Simulation summary

crystal & space group & system & functional & remark & result \\
\hline
Ba$_2$InP$_2$ & Cmc2$_1$ & - & MVS & doubtful & density of states within about 0.2 eV of the Fermi level 0.280 states/eV per atom \\
Ru$_2$CoAgAl$_6$ & Amm2 & at 20 GPa & PBEsol & - & density of states within about 0.2 eV of the Fermi level 0.342 states/eV per atom \\
YMnNiGe2 & I-4m2 & - & r2SCAN & - & density of states within about 0.2 eV of the Fermi level 0.409 states/eV per atom; spin polarisation near the Fermi level -7.83 %; largest spin moment on one atom 3.416 μB \\
MoTa$_2$Se$_3$Te$_3$ & P3m1 & on the lattice of MoPt2Se3Te3 & SCAN+rVV10 & - & density of states within about 0.2 eV of the Fermi level 0.637 states/eV per atom \\
TaCrAl$_6$ & P4/mmm & - & r2SCAN & - & density of states within about 0.2 eV of the Fermi level 0.230 states/eV per atom; spin polarisation near the Fermi level -13.96 %; largest spin moment on one atom 2.542 μB \\
VCu$_3$ & P4/mmm & - & OFR2 & - & density of states within about 0.2 eV of the Fermi level 0.744 states/eV per atom; mean Fermi velocity 3.684 10⁵ m/s \\
La$_3$In$_2$Ga & P$\bar{3}$m1 & - & r²SCAN+rVV10 & - & density of states within about 0.2 eV of the Fermi level 0.448 states/eV per atom \\
Co$_2$Ni$_3$ & I4/mmm & on the lattice of Rh2Ni3 & WC & - & density of states within about 0.2 eV of the Fermi level 1.330 states/eV per atom; spin polarisation near the Fermi level -76.25 %; largest spin moment on one atom 1.875 μB \\
NbPt$_2$SSe$_5$ & P3m1 & at 1 GPa & r²SCAN+D3(BJ) & - & density of states within about 0.2 eV of the Fermi level 0.286 states/eV per atom \\
Hf$_3$ScP$_2$ & P$\bar{4}$m2 & - & HSE06 & - & density of states within about 0.2 eV of the Fermi level 0.496 states/eV per atom \\
Nb$_2$Co$_2$In & P4/mbm & +3% uniaxial strain along [100], other dimensions held & r2SCAN & - & density of states within about 0.2 eV of the Fermi level 0.762 states/eV per atom; energy relative to the unstrained cell 10.48 meV/atom; uniaxial stress, positive in tension 7.322 GPa \\
Rh & R-3m & at 6 GPa & WC & - & density of states within about 0.2 eV of the Fermi level 1.494 states/eV per atom; mean Fermi velocity 4.083 10⁵ m/s \\
Ca$_3$Ag$_2$Sn & P4/mmm & - & PBEsol & - & density of states within about 0.2 eV of the Fermi level 0.521 states/eV per atom; Young's modulus (Hill average) 60.72 GPa; elastic constant C13 36.04 GPa; elastic constant C44 33.97 GPa \\
simple cubic bismuth & - & - & WC & - & density of states within about 0.2 eV of the Fermi level 0.552 states/eV per atom; mean Fermi velocity 16.87 10⁵ m/s \\
LaRuFeSi$_2$ & I$\bar{4}$m2 & - & PBEsol & - & density of states within about 0.2 eV of the Fermi level 0.589 states/eV per atom; shear modulus (Hill average) 74.56 GPa; Young's modulus (Hill average) 188.1 GPa; elastic constant C11 238.0 GPa; elastic constant C12 117.5 GPa; elastic constant C13 82.96 GPa \\
Y$_2$W & I4/mmm & - & r²SCAN+SOC & - & density of states within about 0.2 eV of the Fermi level 1.350 states/eV per atom; mean Fermi velocity 3.148 10⁵ m/s \\